| compound | space group | system | functional | remark | net spin magnetization integrated over the cell [μ_B] |
|---|---|---|---|---|---|
| TiMnGaC | No. 186 | neutral native Ga interstitial, calculated in a cell of 32 atoms | LDA | doubtful | 8.484 |